Calculated properties

With HSE06 hybrid DFT, we obtain for Mg substituting for Zr (6-fold site) in Zr3AlC2 MAX phase (P63/mmc) (1 in 24) a density of states within about 0.4 eV of the Fermi level of 0.211 states/eV per atom. Calculations on tetragonal BaMgPt<sub>2</sub>In (I-4m2) with HSE06 hybrid DFT yield a density of states within about 0.4 eV of the Fermi level of 0.407 states/eV per atom. Calculations on Sc4IrBi2 (#140) with DFT-LDA yield a density of states within about 0.4 eV of the Fermi level of 0.720 states/eV per atom. With r2SCAN+SOC, we obtain for a neutral Mg-on-Au antisite in Mg2Au (Pnma) (24-atom cell) a density of states within about 0.4 eV of the Fermi level of 0.320 states/eV per atom. Calculations on orthorhombic ordered Hf<sub>1.5</sub>Zr<sub>0.5</sub>Ti<sub>2</sub>Al<sub>3</sub> (Imm2) with TM yield a density of states within about 0.4 eV of the Fermi level of 0.615 states/eV per atom. Calculations on tetragonal Y<sub>3</sub>ZnAl<sub>2</sub> (P4/mmm) with r2SCAN meta-GGA yield a density of states within about 0.4 eV of the Fermi level of 0.515 states/eV per atom. With MS-B86bl, we obtain for Al-site Ta (Ta<sub>Al</sub>) (site 2 of 3) in orthorhombic FeAl<sub>6</sub> (Cmcm) (1 out of 24) a density of states within about 0.4 eV of the Fermi level of 0.348 states/eV per atom. Calculations on the neutral N interstitial (N<sub>i</sub>) in tetragonal Ta<sub>8</sub>Mo (I4/mmm) (27 atoms/cell) with DFT (PBEsol) (remark: doubtful) yield a density of states within about 0.4 eV of the Fermi level of 1.004 states/eV per atom. With HSE06 hybrid DFT, we obtain for Ta substituting for As in Ag3AsO4 (P-43n) (25% Ta) a density of states within about 0.4 eV of the Fermi level of 0.001 states/eV per atom. Calculations on monoclinic ordered PtNi<sub>3</sub>Ge<sub>1.5</sub>Si<sub>2.5</sub> (Pm) with DFT-LDA yield a density of states within about 0.4 eV of the Fermi level of 0.322 states/eV per atom. Calculations on Co-site Rh (Rh<sub>Co</sub>) in tetragonal Zr<sub>4</sub>CoP (P4/mcc) (1 out of 4) with DFT (PBEsol) yield a density of states within about 0.4 eV of the Fermi level of 0.973 states/eV per atom. Calculations on a neutral Ag-on-Zr antisite (Ag<sub>Zr</sub>) (13-fold site) in tetragonal Zr<sub>3</sub>AgZn<sub>2</sub> (P4/mmm) (24 atoms/cell) with BEEF-vdW yield a density of states within about 0.4 eV of the Fermi level of 0.784 states/eV per atom.